NASICON-type PbTi₄P₆O₂₄, neutral oxygen monovacancy (site 2 of 4), 35-site supercell, all Δμ = 0 relative to the elemental phases by LAK (remark: doubtful: it includes the strain energy of another functional's geometry) => E_form 4.8 eV
hexagonal SnSi₃ (P6̄m2), neutral tin monovacancy, in the silicon-rich limit, using a cell of 32 atoms by LAK (remark: doubtful: it includes the strain energy of another functional's geometry) => E_form 2.1 eV
rhombohedral Si₂CGe (R3m), neutral carbon monovacancy (site 1 of 2), 32-site supercell, all Δμ = 0 relative to the elemental phases by PBEsol => E_form 1.3 eV
tetragonal Hf₃ZrO₈ (I4̄2m), neutral oxygen monovacancy (next to 1 Hf and 1 Zr), 24-site supercell, all Δμ = 0 relative to the elemental phases by r2SCAN (remark: doubtful: it includes the strain energy of another functional's geometry) => E_form 6.5 eV
LaAgSb2 (P4/nmm), neutral La vacancy, 32-atom cell, from the pure elements by r2SCAN => E_form 5.4 eV
β-molybdenum digermanide (I4/mmm), neutral carbon interstitial, in the germanium-rich limit, using a cell of 27 atoms by SevenNet-l3i5 (machine-learned potential) => E_form 2.8 eV
trigonal SnGe₂ (P3m1), neutral germanium monovacancy (next to 1 Ge and 3 Sn), in the germanium-rich limit, using a cell of 24 atoms by optB86b-vdW (remark: doubtful: it includes the strain energy of another functional's geometry) => E_form 1.5 eV
TiSn2Se6 (R-3), neutral Sn vacancy, 36-atom cell, from the pure elements by r2SCAN+rVV10 (remark: doubtful: it includes the strain energy of another functional's geometry) => E_form 3.7 eV